First-principles data

- LaSe2 (Immm), (100) surface, 8.6 Å film: SCAN (remark: doubtful: it includes the strain energy of another functional's geometry) E_surf 0.67 J/m2
- hexagonal AgGdMg (P-62m), (10-10)-oriented surface, d_slab = 13.2 Å: PBEsol (remark: not the ground state) E_surf 1.16 J/m2
- NbRhAu (I4mm), (110) surface, 4.7 Å film: HSE06 (remark: doubtful: it includes the strain energy of another functional's geometry) E_surf 1.59 J/m2
- trigonal HfSrB2C2 (P-3m1), (11-20)-oriented surface, d_slab = 7.4 Å: PBEsol E_surf 1.37 J/m2
- tetragonal Sr4Sb2N (I4/mmm), (100)-oriented surface, d_slab = 7.5 Å: HISS (remark: doubtful: it includes the strain energy of another functional's geometry) E_surf 0.64 J/m2
- monoclinic ruthenium(IV) oxide (C2/m), (100)-oriented surface, d_slab = 20.7 Å: PBEsol E_surf 1.19 J/m2
- Fe3Al (I4/mmm), (100) surface, 8.0 Å film: PBEsol E_surf 2.53 J/m2
- orthorhombic HgMgS2 (Pmc21), (010)-oriented surface, d_slab = 14.0 Å: PBEsol+D3 (remark: doubtful: it includes the strain energy of another functional's geometry) E_surf 0.47 J/m2
- cubic TlHgYMg (F-43m), (110)-oriented surface, d_slab = 10.2 Å: r2SCAN (remark: doubtful: it includes the strain energy of another functional's geometry) E_surf 0.72 J/m2
- orthorhombic PdCaAs2 (Cmcm), (001)-oriented surface, d_slab = 6.9 Å: MS-B86bl (remark: doubtful: it includes the strain energy of another functional's geometry) E_surf 0.54 J/m2
- RhAsP (P21/c), (001) surface, 5.5 Å film: r2SCAN+rVV10 (remark: doubtful: it includes the strain energy of another functional's geometry) E_surf 1.45 J/m2
- tetragonal In4ZrSc5 (P4/mmm), (110)-oriented surface, d_slab = 9.3 Å: PBEsol E_surf 1.20 J/m2
- rhombohedral AlZnSrBa (R3m), (11-20)-oriented surface, d_slab = 4.5 Å: HSE06 (remark: doubtful: it includes the strain energy of another functional's geometry) E_surf 0.54 J/m2
- tetragonal PtVHf2 (P4/mmm), (110)-oriented surface, d_slab = 6.9 Å: BLYP (remark: doubtful: it includes the strain energy of another functional's geometry) E_surf 1.52 J/m2
- PbB2Se4 (I422), (100) surface, 11.1 Å film: LDA (remark: doubtful: it includes the strain energy of another functional's geometry) E_surf 0.33 J/m2
- MgZn2O3 (P-3m1), (11-20) surface, 7.5 Å film: r2SCAN+D3(BJ) E_surf 2.28 J/m2